Computed values

1. O vacancy with added 2 F near the interface of SiO2 on the polar faces of 4H-SiC, in a-SiO₂ 3.1 Å from interface 1, the Si-face 4H-SiC(0001)/a-SiO₂ interface: HSE06 (remark: one site in one model; its depth differs with its charge) net spin magnetic moment in charge state 0 0.00 μB